DFT results

According to HSE, Bi1 In1 O4 [#65] (remark: or more) has a minimum vertical separation between the two lowest conduction bands near the CBM (HSE06) of 3 eV and a minimum direct CB1–CB2 splitting near the CBM (HSE06, up to 5 eV) of 5.00 eV.
According to HSE, Ca1 Cd1 O2 [#123] (remark: or more) has a minimum vertical separation between the two lowest conduction bands near the CBM (HSE06) of 3 eV.
At the HSE level, α-AgGaO2 [R-3m] (remark: or more) shows a minimum vertical separation between the two lowest conduction bands near the CBM (HSE06) of 3 eV.
At the HSE level, alpha-Ga2O3 [R-3c] (remark: or more) shows a minimum vertical separation between the two lowest conduction bands near the CBM (HSE06) of 3 eV.
According to HSE, Mg1 O4 Zn3 [#31] (remark: or more) has a minimum vertical separation between the two lowest conduction bands near the CBM (HSE06) of 3 eV.
According to HSE, Mg2 O3 Zn1 [#36] (remark: or more) has a minimum vertical separation between the two lowest conduction bands near the CBM (HSE06) of 3 eV.